1. near-interfacial O_i defect in the SiO<sub>2</sub>-on-4H-SiC(11-20) structure, depth of 1.0 Å in amorphous SiO<sub>2</sub> from interface 2, 2 Si neighbor(s) in charge state +2, 2 Si neighbor(s) in charge state -2: r²SCAN (remark: one site in one model; its rebonding leaves an atom further out short of a bond; the same calculation in HSE06 missed its lab check) 0/-2 trap level above the valence band edge of 4H-SiC 1.96 eV
2. near-interfacial H_i defect in the Al<sub>2</sub>O<sub>3</sub>-on-4H-SiC(0001) structure, 5.1 Å into 4H-SiC from interface 2, C face (000-1) of 4H-SiC against Al<sub>2</sub>O<sub>3</sub>, bonded to 1 C + 1 Si at charge +1 and to 3 Si at charge -1: HSE06 (remark: one site in one model; a metastable level; this method missed its lab check) +1/0 trap level above the valence band edge of 4H-SiC 2.30 eV, +1/0 transition level below the CBM of 4H-SiC 0.83 eV, ε(+1/0) − E<sub>VBM</sub>, a-Al<sub>2</sub>O<sub>3</sub> 4.86 eV, CTL (+1/0) depth below the a-Al<sub>2</sub>O<sub>3</sub> CBM 0.58 eV, 0/-1 trap level above the valence band edge of 4H-SiC 1.24 eV, 0/-1 transition level below the CBM of 4H-SiC 1.89 eV